DFT results

r2SCAN meta-GGA predicts that Ta3C2N in P63/mmc has a bulk modulus of 342 GPa.
r2SCAN meta-GGA gives CuO<sub>2</sub>Tm in P2/c a bulk modulus of 141 GPa.
r2SCAN meta-GGA predicts that Rb<sub>2</sub>S<sub>3</sub>Sc<sub>6</sub>Se<sub>6</sub> in P-31m has a bulk modulus of 36 GPa.
r2SCAN meta-GGA gives TaW<sub>7</sub> in Im-3m a bulk modulus of 308 GPa.